According to ωB97M-V/SMD//B3LYP-D4 with no outer waters, aqueous-phase [Ta(C5H7O2)(OH)4] (octahedral, singlet, ligand bound by 2 carbonyl O; ligand, in any protonation state: acetylacetonate) has a lowest Wiberg bond order from Ta to the ligand's carbonyl O of 0.42, a highest Wiberg bond order from Ta to the ligand's carbonyl O of 0.49, a minimum tantalum–hydroxide Wiberg bond index of 0.84 and a maximum Ta–OH Wiberg bond index of 0.93.